{"formula": "tetragonal Sr₂HfNbO₆", "sg": "I4/m, tetragonal", "case": "biaxial ε∥ = -2.25%, (100) plane", "xc": "DFT-r2SCAN", "N(E) within ~0.2 eV of EF [states/eV per atom]": 0.242, "E(ε) − E(0) [meV per atom]": 15.29, "half-trace of the in-plane stress tensor (compression negative) [GPa]": -8.255}
{"formula": "tetragonal Si₂CGe", "sg": "P4̄m2, tetragonal", "case": "biaxial ε∥ = -1%, (001) plane", "xc": "PBE+D3(BJ)", "N(E) within ~0.2 eV of EF [states/eV per atom]": 0.221, "E(ε) − E(0) [meV per atom]": 2.253, "half-trace of the in-plane stress tensor (compression negative) [GPa]": -2.059}